Computed values

We ran DFT-PBEsol on rhombohedral Cs₄BeSb₂ (R3̄m) and found that its elastic stiffness constant C13 is 5.29 GPa, its elastic stiffness constant C33 is 29.12 GPa, its elastic stiffness constant C44 is 3.55 GPa, its Poisson's ratio (Hill) is 0.318, its vL (polycrystal) is 2.175 km/s and its transverse wave speed cT in a polycrystalline solid is 1.124 km/s.